Task: estimate the r2SCAN ΔSCF result for Te on Cd's site in zinc-blende CdTe [F-43m] (charge +2, atom: Cd with 4 Te at 2.81 to 2.94 Å, 4.7 Å from the defect) (remark: such values missed their lab check, which had only other elements).
Answer: Cd 3d core-level shift (CLS) referenced to the ideal bulk crystal 0.54 eV, Cd 3d initial-state CLS vs. defect-free bulk 0.58 eV and final-state contribution to the Cd 3d core-level shift relative to the perfect crystal -0.04 eV